Simulation summary

A neutral sulfur-on-selenium antisite defect in ordered In₂S₂.₅Se₀.₅ (No. 5) (40-atom cell, from the pure elements) was studied in PET-OMat-S (machine-learned potential), where its formation energy equals -0.13 eV. Within DFT-PBE, a neutral strontium vacancy defect in Sr₂TiSnO₆ (No. 87) (30-atom cell, from the pure elements) is found to have a formation energy of 8.61 eV. A neutral lithium interstitial in Li₂SnWO₆ (No. 146) (40-atom cell, from the pure elements) was studied in DFT-PBEsol, where its formation energy equals -1.00 eV. Within DFT-PBE, a neutral copper-on-sulfur antisite defect (next to 2 Al, 1 Cu and 1 In) in CuInAl₄S₈ (No. 160) (28-atom cell, from the pure elements) is found to have a formation energy of 3.16 eV. A neutral Ge-on-Si antisite (site 2 of 5) in Ge3Si5 (Cm) (32-atom cell, Si-rich) was studied in DFT-PBEsol, where its formation energy equals -0.05 eV. Within DFT (LDA), a neutral tin vacancy defect (site 7 of 9) in ordered Sn₀.₉Si₀.₁ (No. 8) (30-atom cell, Sn-rich) (remark: doubtful: it includes the strain energy of another functional's geometry) is found to have a formation energy of 1.95 eV. A neutral gallium interstitial in Ga₃AsSb₂ (No. 156) (24-atom cell, from the pure elements) was studied in MACE-MPA-0 (machine-learned potential), where its formation energy equals 1.38 eV. Within DFT-PBEsol, a neutral cobalt vacancy defect in CoPd (No. 166) (32-atom cell, Co-rich) is found to have a formation energy of 1.32 eV. Within DFT (LDA), a neutral Ge vacancy (site 5 of 6) in SnSi5Ge6 (P3m1) (48-atom cell, from the pure elements) (remark: doubtful: it includes the strain energy of another functional's geometry) is found to have a formation energy of 1.10 eV. Within DFT-r2SCAN, a neutral indium vacancy defect (site 1 of 2) in ordered In₀.₅Al₀.₅P (No. 156) (32-atom cell, from the pure elements) (remark: doubtful) is found to have a formation energy of 4.18 eV. A neutral aluminum vacancy defect in HfNbAlC (No. 164) (32-atom cell, from the pure elements) was studied in PET-MAD-S 1.6 (machine-learned potential), where its formation energy equals 3.00 eV. Within DFT-PBEsol, a neutral indium-on-scandium antisite defect (site 2 of 2) in ordered Sc₀.₆In₀.₄N (No. 71) (30-atom cell, from the pure elements) is found to have a formation energy of 4.75 eV. A neutral boron interstitial in BaB₂S₄ (No. 9) (28-atom cell, from the pure elements) was studied in DFT-PBE (remark: doubtful: it includes the strain energy of another functional's geometry), where its formation energy equals 2.72 eV. Within optB88-vdW, a neutral magnesium vacancy defect in MgVCrO₄ (No. 74) (28-atom cell, from the pure elements) (remark: doubtful: it includes the strain energy of another functional's geometry) is found to have a formation energy of 3.98 eV. A neutral Zr-on-Ti antisite (site 1 of 3) in ZrTi5N6 (C2/m) (24-atom cell, from the pure elements) was studied in r2SCAN+D3(BJ)-ATM (remark: doubtful: it includes the strain energy of another functional's geometry), where its formation energy equals 0.17 eV. Within DFT-PBEsol, a neutral oxygen vacancy defect (site 1 of 2) in Ag₃O₄ (No. 14) (28-atom cell, Ag-rich) is found to have a formation energy of 0.91 eV. A neutral In-on-Al antisite (site 2 of 2) in InGaAlAs3 (Cm) (36-atom cell, from the pure elements) was studied in r2SCAN+D3(BJ)-ATM, where its formation energy equals 0.58 eV. Within r2SCAN+D3(BJ)-ATM, a neutral arsenic interstitial in InGa₆As₂Sb₅ (No. 160) (42-atom cell, from the pure elements) (remark: doubtful: it includes the strain energy of another functional's geometry) is found to have a formation energy of 2.12 eV. Within MS2, a neutral silicon vacancy defect (site 2 of 4) in ordered Si₀.₅Ge₀.₅ (No. 156) (32-atom cell, Ge-rich) (remark: doubtful: it includes the strain energy of another functional's geometry) is found to have a formation energy of 3.28 eV. Within DFT (LDA), a neutral tellurium-on-germanium antisite defect (site 4 of 4) in ordered GeS₀.₂₅Te₀.₇₅ (No. 6) (32-atom cell, from the pure elements) (remark: doubtful: it includes the strain energy of another functional's geometry) is found to have a formation energy of 0.92 eV. Within PET-MAD-S 1.6 (machine-learned potential), a neutral C vacancy (next to 2 Hf and 3 Ta) in TaHfC2 (P-6m2) (32-atom cell, from the pure elements) is found to have a formation energy of 2.69 eV. A neutral sulfur-on-selenium antisite defect (site 3 of 4) in WMoS₂Se₂ (No. 156) (36-atom cell, from the pure elements) was studied in PBE+D3(BJ), where its formation energy equals -0.65 eV. Within PW91, a neutral Ga vacancy (next to 3 As and 1 P) in CuPt-ordered Ga2PAs (R3m) (28-atom cell, from the pure elements) (remark: doubtful: it includes the strain energy of another functional's geometry) is found to have a formation energy of 3.18 eV. A neutral zinc-on-magnesium antisite defect in ordered Mg₀.₂₅Zn₀.₇₅O (No. 221) (32-atom cell, from the pure elements) was studied in PW91 (remark: doubtful: it includes the strain energy of another functional's geometry), where its formation energy equals 2.97 eV. Within DFT-r2SCAN, a neutral N interstitial in RuPt (P-6m2) (36-atom cell, Pt-rich) (remark: doubtful) is found to have a formation energy of 0.96 eV. Within DFT-PBE, a neutral Si-on-Ge antisite in Si2GeSn (P-4m2) (32-atom cell, from the pure elements) is found to have a formation energy of 0.01 eV. Within WC, a neutral O vacancy (4-fold site) in Hf3GeO8 (P-43m) (24-atom cell, from the pure elements) is found to have a formation energy of 4.15 eV. A neutral tin vacancy defect in HfSnO₄ (No. 65) (under +3% of biaxial strain in the (001) plane ({001} on the underlying tetragonal axes), 24-atom cell, from the pure elements) was studied in MACE-MPA-0+D3(BJ) (machine-learned potential) (remark: doubtful), where its formation energy equals 11.68 eV. A neutral arsenic vacancy defect (site 3 of 4) in Al₃PAs₂ (No. 8) (36-atom cell, from the pure elements) was studied in PBE+D3 (remark: doubtful: it includes the strain energy of another functional's geometry), where its formation energy equals 4.19 eV. Within SCAN, a neutral platinum-on-lithium antisite defect in ordered Na₀.₅Li₀.₅Pt₂ (No. 216) (24-atom cell, from the pure elements) (remark: doubtful: it includes the strain energy of another functional's geometry) is found to have a formation energy of 3.35 eV. Within DFT-PBE, a neutral interstitial hydrogen atom in Ga₄Al₄P₅As₃ (No. 8) (32-atom cell, from the pure elements) (remark: doubtful: it includes the strain energy of another functional's geometry) is found to have a formation energy of 2.10 eV. Within PET-OMAD-S (machine-learned potential), a neutral niobium-on-selenium antisite defect in a sheet of NbSe₂ (36-atom cell, Se-rich) is found to have a formation energy of 5.61 eV.